Relaxed structures from a DFT study of Ta(NtBu)(NEt2)3 adsorbed on chlorinated rutile TiO2(110), with 2.6 terminal Cl and 2.6 bridging Cl per nm²

They can include metastable forms and reference structures, such as a clean host or a free molecule. Learned potentials proposed many of the starting structures, and made any amorphous part.

A slab (C16Cl12H63N4O150TaTi72), relaxed in r2SCAN+rVV10 with the first 108 atoms held:
318
Lattice="17.7045 0 0 0 12.9648 0 0 0 35" pbc="T T F"
H 0.857 6.479 5
H 3.808 6.479 5
H 6.759 6.479 5
H 9.71 6.479 5
H 12.66 6.479 5
H 15.611 6.479 5
H 0.857 12.962 5
H 3.808 12.962 5
H 6.759 12.962 5
H 9.71 12.962 5
H 12.66 12.962 5
H 15.611 12.962 5
H 2.945 4.038 5.433
H 5.896 4.038 5.433
H 8.846 4.038 5.433
H 11.797 4.038 5.433
H 14.748 4.038 5.433
H 17.698 4.038 5.433
O 2.939 6.291 5.391
O 5.889 6.291 5.391
O 8.84 6.291 5.391
O 11.791 6.291 5.391
O 14.742 6.291 5.391
O 17.692 6.291 5.391
H 2.945 10.521 5.433
H 5.896 10.521 5.433
H 8.846 10.521 5.433
H 11.797 10.521 5.433
H 14.748 10.521 5.433
H 17.699 10.521 5.433
O 2.938 12.774 5.391
O 5.889 12.773 5.391
O 8.84 12.773 5.391
O 11.791 12.773 5.391
O 14.742 12.773 5.391
O 17.692 12.774 5.391
O 0 3.241 6.001
O 2.951 3.241 6.001
O 5.902 3.241 6.001
O 8.852 3.241 6.001
O 11.803 3.241 6.001
O 14.754 3.241 6.001
O 0 9.724 6.001
O 2.951 9.724 6.001
O 5.901 9.724 6.001
O 8.852 9.724 6.001
O 11.803 9.724 6.001
O 14.754 9.724 6.001
Ti 0 0 7.27
Ti 2.951 0 7.27
Ti 5.902 0 7.27
Ti 8.852 0 7.27
Ti 11.803 0 7.27
Ti 14.754 0 7.27
O 1.475 1.269 7.27
O 4.426 1.269 7.27
O 7.377 1.269 7.27
O 10.328 1.269 7.27
O 13.278 1.269 7.27
O 16.229 1.269 7.27
Ti 1.475 3.241 7.27
Ti 4.426 3.241 7.27
Ti 7.377 3.241 7.27
Ti 10.328 3.241 7.27
Ti 13.278 3.241 7.27
Ti 16.229 3.241 7.27
O 1.475 5.214 7.27
O 4.426 5.214 7.27
O 7.377 5.214 7.27
O 10.328 5.214 7.27
O 13.278 5.214 7.27
O 16.229 5.214 7.27
Ti 0 6.482 7.27
Ti 2.951 6.482 7.27
Ti 5.902 6.482 7.27
Ti 8.852 6.482 7.27
Ti 11.803 6.482 7.27
Ti 14.754 6.482 7.27
O 1.475 7.751 7.27
O 4.426 7.751 7.27
O 7.377 7.751 7.27
O 10.328 7.751 7.27
O 13.278 7.751 7.27
O 16.229 7.751 7.27
Ti 1.475 9.724 7.27
Ti 4.426 9.724 7.27
Ti 7.377 9.724 7.27
Ti 10.328 9.724 7.27
Ti 13.278 9.724 7.27
Ti 16.229 9.724 7.27
O 1.475 11.696 7.27
O 4.426 11.696 7.27
O 7.377 11.696 7.27
O 10.328 11.696 7.27
O 13.278 11.696 7.27
O 16.229 11.696 7.27
O 0 3.241 8.538
O 2.951 3.241 8.538
O 5.902 3.241 8.538
O 8.852 3.241 8.538
O 11.803 3.241 8.538
O 14.754 3.241 8.538
O 0 9.724 8.538
O 2.951 9.724 8.538
O 5.901 9.724 8.538
O 8.852 9.724 8.538
O 11.803 9.724 8.538
O 14.754 9.724 8.538
O 0.009 6.461 9.288
O 2.963 6.467 9.295
O 5.894 6.468 9.281
O 8.884 6.466 9.273
O 11.835 6.463 9.312
O 14.735 6.458 9.307
O 0.033 12.95 9.274
O 2.981 12.946 9.312
O 5.882 12.94 9.307
O 8.861 12.944 9.287
O 11.816 12.95 9.293
O 14.748 12.951 9.28
Ti 7.385 6.464 10.355
Ti 16.163 6.47 10.45
Ti 16.237 12.946 10.354
Ti 7.318 12.952 10.443
O 1.471 1.963 10.543
O 4.434 1.964 10.548
O 7.386 1.963 10.53
O 10.335 1.961 10.536
O 13.293 1.963 10.546
O 16.234 1.957 10.529
Ti 0.013 3.239 10.535
Ti 5.908 3.232 10.544
Ti 11.806 3.243 10.518
O 1.467 4.49 10.546
O 4.436 4.497 10.534
O 7.383 4.502 10.53
O 10.339 4.492 10.544
O 16.237 4.486 10.549
Ti 1.498 6.479 10.488
Ti 10.447 6.467 10.496
O 1.482 8.443 10.537
O 4.439 8.446 10.545
O 7.381 8.44 10.528
O 10.325 8.446 10.542
O 16.239 8.446 10.533
Ti 2.953 9.725 10.512
Ti 8.868 9.722 10.533
Ti 14.76 9.715 10.544
O 1.487 10.975 10.544
O 7.384 10.969 10.547
O 10.32 10.973 10.543
O 13.289 10.979 10.533
O 16.236 10.984 10.528
Ti 1.594 12.949 10.497
Ti 10.357 12.962 10.495
Ti 2.965 3.216 10.578
Ti 8.851 3.227 10.639
Ti 14.756 3.212 10.555
O 13.293 4.482 10.577
Ti 4.348 6.457 10.595
O 13.288 8.447 10.551
Ti -0.001 9.71 10.643
Ti 5.906 9.694 10.554
Ti 11.817 9.698 10.584
O 4.439 10.965 10.576
Ti 13.197 12.939 10.595
Ti 13.307 6.471 10.737
Ti 4.457 12.952 10.734
O 0.011 6.46 11.786
O 2.955 6.466 11.826
O 5.926 6.476 11.8
O 8.834 6.474 11.777
O 14.795 6.471 11.849
O 8.864 12.942 11.785
O 11.806 12.947 11.818
O 5.941 12.954 11.849
O 14.78 12.955 11.799
O 17.682 12.952 11.783
O 11.793 6.463 11.857
O 2.941 12.947 11.858
O 2.977 3.236 12.501
O 5.909 3.235 12.502
O 8.849 3.236 12.545
O 11.794 3.224 12.509
O -0.002 9.724 12.548
O 2.938 9.706 12.509
O 11.83 9.721 12.503
O 14.763 9.728 12.502
O 14.788 3.218 12.583
O 17.693 3.215 12.571
O 5.935 9.704 12.579
O 8.847 9.704 12.566
Ti 8.859 6.468 13.542
Ti 0.006 12.949 13.547
Ti 14.752 0.022 13.582
Ti 0.012 6.47 13.555
Ti 5.907 6.502 13.585
Ti 8.87 12.953 13.554
Ti 16.252 3.241 13.69
Ti 7.406 9.724 13.681
O 1.452 1.245 13.821
O 7.433 1.246 13.804
O 10.306 1.238 13.845
O 13.298 1.247 13.842
Ti 1.654 3.226 13.839
Ti 7.255 3.243 13.805
Ti 10.388 3.224 13.807
O 1.476 5.214 13.842
O 10.277 5.209 13.822
O 1.452 7.72 13.846
O 4.452 7.732 13.842
O 10.305 7.728 13.82
O 16.287 7.729 13.807
Ti 1.534 9.704 13.811
Ti 10.508 9.714 13.849
Ti 16.103 9.728 13.809
O 1.427 11.69 13.825
O 4.429 1.219 13.874
O 16.238 1.239 13.897
Ti 13.153 3.264 13.884
O 4.473 5.242 13.882
O 7.379 5.234 13.857
O 13.302 5.211 13.885
O 16.274 5.195 13.86
O 7.386 7.727 13.874
O 13.28 7.701 13.875
Ti 4.3 9.739 13.867
O 4.446 11.694 13.875
O 7.424 11.68 13.852
O 10.329 11.7 13.851
O 13.324 11.728 13.894
O 16.228 11.723 13.894
Ti 5.936 0.009 14.011
Ti 4.463 3.224 13.961
Ti 2.963 6.459 14.018
Ti 11.786 6.477 14.035
Ti 14.785 6.494 14.03
Ti 13.313 9.71 13.966
Ti 2.938 12.955 14.024
Ti 11.815 12.949 14.065
O 2.985 3.227 15.03
O 5.92 3.221 15.026
O 11.769 3.237 14.998
O 2.923 9.714 14.998
O 11.838 9.711 15.033
O 14.773 9.693 15.024
Cl 0.068 3.232 15.648
Cl 5.856 9.679 15.648
Cl 8.918 9.707 15.646
Cl 8.852 3.212 15.667
Cl 14.701 3.16 15.662
Cl 0.002 9.698 15.673
Cl 6.129 0.083 16.24
Cl 14.978 6.569 16.248
Cl 11.784 0.028 16.282
Cl 11.591 6.447 16.254
Cl 2.944 6.486 16.259
Cl 2.749 12.931 16.253
H 8.105 6.285 16.354
H 6.527 7.106 16.469
H 6.633 5.321 16.582
C 7.121 6.264 16.837
H 3.244 3.615 17.442
H 3.252 9.146 17.546
H 4.896 4.063 17.819
H 4.896 8.812 18.05
H 4.609 1.654 18.127
H 1.012 4.988 18.167
H 9.019 7.718 18.204
H 1.224 3.245 18.339
C 3.968 3.698 18.261
H 0.995 7.571 18.286
H 7.46 8.552 18.311
H 1.141 9.327 18.348
H 4.446 11.191 18.309
H 9.101 5.162 18.364
C 7.309 6.387 18.354
C 3.918 9.114 18.419
H 7.604 4.258 18.649
C 8.034 7.698 18.676
C 4.194 2.323 18.881
C 1.087 4.175 18.891
C 8.127 5.194 18.858
N 6.021 6.389 18.99
C 1.029 8.431 18.957
C 4.009 10.505 19.037
H 3.265 1.877 19.24
N 3.513 4.703 19.215
N 3.476 8.073 19.341
H 3.029 10.902 19.309
H 0.145 4.104 19.437
H 0.076 8.503 19.485
H 4.896 2.387 19.716
Ta 4.455 6.379 19.802
H 8.161 7.803 19.755
C 2.237 4.416 19.86
H 8.286 5.271 19.935
H 4.642 10.493 19.928
C 2.173 8.297 19.956
H 2.343 3.554 20.533
H 1.981 5.267 20.508
H 1.962 7.459 20.636
H 2.21 9.19 20.594
H 6.489 4.082 21.456
H 6.956 6.501 21.697
N 4.884 6.289 21.759
C 6.203 6.032 22.332
H 2.859 6.188 22.298
C 6.491 4.538 22.447
H 3.588 8.549 22.638
C 3.83 6.406 22.76
H 7.467 4.367 22.906
H 5.736 4.037 23.056
H 6.272 6.501 23.321
C 3.774 7.79 23.4
H 3.97 5.638 23.532
H 4.716 8.033 23.893
H 2.978 7.839 24.146

A slab (C16Cl12H63N4O150TaTi72, net moment 2.2 μB), relaxed in r2SCAN+rVV10 with the first 108 atoms held:
318
Lattice="17.7045 0 0 0 12.9648 0 0 0 35" pbc="T T F"
H 0.857 6.479 5
H 3.808 6.479 5
H 6.759 6.479 5
H 9.71 6.479 5
H 12.66 6.479 5
H 15.611 6.479 5
H 0.857 12.962 5
H 3.808 12.962 5
H 6.759 12.962 5
H 9.71 12.962 5
H 12.66 12.962 5
H 15.611 12.962 5
H 2.945 4.038 5.433
H 5.896 4.038 5.433
H 8.846 4.038 5.433
H 11.797 4.038 5.433
H 14.748 4.038 5.433
H 17.698 4.038 5.433
O 2.939 6.291 5.391
O 5.889 6.291 5.391
O 8.84 6.291 5.391
O 11.791 6.291 5.391
O 14.742 6.291 5.391
O 17.692 6.291 5.391
H 2.945 10.521 5.433
H 5.896 10.521 5.433
H 8.846 10.521 5.433
H 11.797 10.521 5.433
H 14.748 10.521 5.433
H 17.699 10.521 5.433
O 2.938 12.774 5.391
O 5.889 12.773 5.391
O 8.84 12.773 5.391
O 11.791 12.773 5.391
O 14.742 12.773 5.391
O 17.692 12.774 5.391
O 0 3.241 6.001
O 2.951 3.241 6.001
O 5.902 3.241 6.001
O 8.852 3.241 6.001
O 11.803 3.241 6.001
O 14.754 3.241 6.001
O 0 9.724 6.001
O 2.951 9.724 6.001
O 5.901 9.724 6.001
O 8.852 9.724 6.001
O 11.803 9.724 6.001
O 14.754 9.724 6.001
Ti 0 0 7.27
Ti 2.951 0 7.27
Ti 5.902 0 7.27
Ti 8.852 0 7.27
Ti 11.803 0 7.27
Ti 14.754 0 7.27
O 1.475 1.269 7.27
O 4.426 1.269 7.27
O 7.377 1.269 7.27
O 10.328 1.269 7.27
O 13.278 1.269 7.27
O 16.229 1.269 7.27
Ti 1.475 3.241 7.27
Ti 4.426 3.241 7.27
Ti 7.377 3.241 7.27
Ti 10.328 3.241 7.27
Ti 13.278 3.241 7.27
Ti 16.229 3.241 7.27
O 1.475 5.214 7.27
O 4.426 5.214 7.27
O 7.377 5.214 7.27
O 10.328 5.214 7.27
O 13.278 5.214 7.27
O 16.229 5.214 7.27
Ti 0 6.482 7.27
Ti 2.951 6.482 7.27
Ti 5.902 6.482 7.27
Ti 8.852 6.482 7.27
Ti 11.803 6.482 7.27
Ti 14.754 6.482 7.27
O 1.475 7.751 7.27
O 4.426 7.751 7.27
O 7.377 7.751 7.27
O 10.328 7.751 7.27
O 13.278 7.751 7.27
O 16.229 7.751 7.27
Ti 1.475 9.724 7.27
Ti 4.426 9.724 7.27
Ti 7.377 9.724 7.27
Ti 10.328 9.724 7.27
Ti 13.278 9.724 7.27
Ti 16.229 9.724 7.27
O 1.475 11.696 7.27
O 4.426 11.696 7.27
O 7.377 11.696 7.27
O 10.328 11.696 7.27
O 13.278 11.696 7.27
O 16.229 11.696 7.27
O 0 3.241 8.538
O 2.951 3.241 8.538
O 5.902 3.241 8.538
O 8.852 3.241 8.538
O 11.803 3.241 8.538
O 14.754 3.241 8.538
O 0 9.724 8.538
O 2.951 9.724 8.538
O 5.901 9.724 8.538
O 8.852 9.724 8.538
O 11.803 9.724 8.538
O 14.754 9.724 8.538
O 0.008 6.46 9.292
O 2.965 6.465 9.299
O 5.891 6.468 9.285
O 8.884 6.467 9.278
O 11.833 6.462 9.317
O 14.732 6.457 9.311
O 0.011 12.948 9.289
O 2.97 12.946 9.303
O 5.901 12.94 9.303
O 8.862 12.945 9.3
O 11.817 12.95 9.306
O 14.752 12.951 9.303
Ti 7.384 6.465 10.352
Ti 16.165 6.471 10.445
Ti 1.525 12.95 10.418
Ti 16.201 12.946 10.421
O 1.476 1.953 10.54
O 4.431 1.957 10.537
O 7.384 1.958 10.534
O 10.331 1.958 10.543
O 13.291 1.96 10.549
O 16.235 1.953 10.54
Ti 0.01 3.242 10.528
Ti 5.907 3.244 10.542
Ti 11.803 3.244 10.511
Ti 14.752 3.213 10.547
O 1.468 4.487 10.546
O 4.436 4.494 10.54
O 7.379 4.499 10.529
O 10.335 4.49 10.549
Ti 1.501 6.477 10.49
Ti 10.446 6.467 10.498
O 1.484 8.446 10.534
O 7.378 8.441 10.531
O 10.321 8.448 10.548
O 13.285 8.449 10.55
O 16.24 8.447 10.533
Ti 2.953 9.729 10.509
Ti 5.908 9.693 10.543
Ti 8.868 9.723 10.527
Ti 14.756 9.717 10.534
O 1.49 10.986 10.542
O 7.383 10.973 10.549
O 13.288 10.983 10.537
O 16.237 10.989 10.543
Ti 7.353 12.956 10.494
Ti 10.362 12.96 10.491
Ti 2.962 3.213 10.574
Ti 8.851 3.225 10.637
O 13.292 4.481 10.579
O 16.238 4.483 10.551
Ti 4.345 6.462 10.597
O 4.442 8.447 10.551
Ti -0.001 9.703 10.632
Ti 11.817 9.698 10.582
O 4.436 10.972 10.561
O 10.317 10.977 10.551
Ti 13.2 12.942 10.612
Ti 4.529 12.954 10.619
Ti 13.306 6.471 10.737
O 0.013 6.457 11.784
O 2.953 6.464 11.826
O 5.929 6.468 11.801
O 8.825 6.47 11.784
O 14.794 6.472 11.849
O 2.956 12.946 11.834
O 8.85 12.941 11.805
O 11.803 12.949 11.838
O 0.008 12.961 11.819
O 5.92 12.951 11.836
O 14.772 12.96 11.835
O 11.791 6.465 11.859
O 2.975 3.231 12.504
O 5.911 3.233 12.509
O 11.79 3.22 12.507
O 0.013 9.72 12.543
O 2.942 9.709 12.505
O 11.827 9.725 12.505
O 14.754 9.722 12.496
O 8.832 3.232 12.55
O 14.783 3.211 12.582
O 17.701 3.208 12.572
O 5.935 9.714 12.583
O 8.833 9.71 12.575
Ti 8.86 6.468 13.546
Ti 14.76 0.016 13.642
Ti 0.011 6.465 13.551
Ti 5.902 6.497 13.581
Ti 0.018 12.943 13.601
Ti 2.96 12.95 13.639
Ti 8.856 12.95 13.581
Ti 16.254 3.241 13.678
Ti 7.398 9.716 13.692
O 1.501 1.236 13.841
O 10.284 1.239 13.832
Ti 1.657 3.221 13.849
Ti 7.249 3.248 13.821
Ti 10.382 3.228 13.803
O 1.478 5.215 13.847
O 10.275 5.208 13.819
O 16.272 5.196 13.845
O 1.453 7.716 13.842
O 4.446 7.726 13.83
O 10.299 7.729 13.82
O 16.288 7.728 13.791
Ti 1.534 9.701 13.816
Ti 10.505 9.708 13.85
Ti 16.106 9.712 13.781
O 1.479 11.693 13.834
O 10.312 11.698 13.845
O 16.253 11.707 13.839
O 4.409 1.217 13.888
O 7.404 1.23 13.864
O 13.3 1.245 13.862
O 16.252 1.238 13.898
Ti 13.15 3.26 13.879
O 4.469 5.243 13.891
O 7.373 5.24 13.899
O 13.298 5.213 13.875
O 7.382 7.722 13.891
O 13.28 7.704 13.873
Ti 4.3 9.715 13.868
O 4.421 11.692 13.906
O 7.393 11.686 13.907
O 13.315 11.73 13.91
Ti 4.459 3.236 13.969
Ti 2.951 6.459 14.039
Ti 11.79 6.476 14.034
Ti 14.782 6.491 14.016
Ti 13.313 9.708 13.969
Ti 11.803 12.95 14.031
Ti 5.918 0.003 14.095
O 2.984 3.238 15.04
O 5.911 3.217 15.033
O 11.763 3.232 14.993
O 2.924 9.688 14.995
O 11.836 9.712 15.034
O 14.783 9.705 15.015
Cl 0.048 3.246 15.631
Cl 8.854 3.216 15.671
Cl 14.693 3.204 15.657
Cl 5.852 9.619 15.652
Cl -0.001 9.696 15.658
Cl 8.92 9.714 15.653
H 14.43 0.082 16.193
Cl 11.613 6.445 16.245
Cl 14.992 6.588 16.236
H 15.907 12.013 16.151
Cl 11.681 0.049 16.261
Cl 5.928 0.076 16.316
Cl 2.929 6.517 16.277
H 16.045 0.788 16.495
C 15.427 12.865 16.627
Cl 1.433 12.959 16.715
H 3.394 10.78 17.111
H 2.35 2.895 17.562
H 14.863 10.455 17.705
H 3.622 9.221 17.909
H 13.413 11.443 17.906
H 1.367 4.296 18.003
C 3.709 10.301 18.037
H 1.385 8.697 18.122
C 15.265 12.548 18.121
H 4.758 10.54 18.215
C 14.427 11.275 18.276
H 13.608 0.958 18.382
H 0.07 2.255 18.396
C 1.879 3.417 18.396
H 16.72 9.469 18.363
N 16.592 12.354 18.636
H 15.194 1.661 18.741
C 14.584 0.759 18.829
C 1.037 9.178 19.046
N 1.427 10.575 19.048
Ta 0.627 12.378 19.016
C 0.868 2.509 19.097
H 2.659 3.764 19.075
H 17 7.925 19.174
C 17.247 8.988 19.185
C 2.863 10.792 19.197
H 14.369 10.978 19.325
H 3.048 11.88 19.299
N 1.448 1.267 19.586
H 14.437 0.535 19.887
H 3.454 1.786 19.871
H 0.398 3.055 19.929
H 1.563 8.67 19.871
H 16.879 9.426 20.116
H 3.216 10.341 20.14
C 2.594 1.433 20.46
H 2.873 0.451 20.852
H 16.524 0.799 20.953
N 0.315 12.353 21.125
H 2.242 3.415 21.303
H 15.468 11.517 21.258
C 2.367 2.384 21.633
H 2.03 11.288 21.574
C 16.898 0.102 21.702
C 1.082 11.54 22.05
C 15.779 12.112 22.117
H 1.475 2.098 22.193
H 0.554 10.578 22.159
H 3.224 2.351 22.307
H 14.92 12.68 22.478
H 17.221 0.692 22.568
H 16.098 11.437 22.913
H 1.857 0.123 23.363
C 1.349 12.125 23.432
H 1.996 11.443 23.985
H 0.437 12.259 24.013
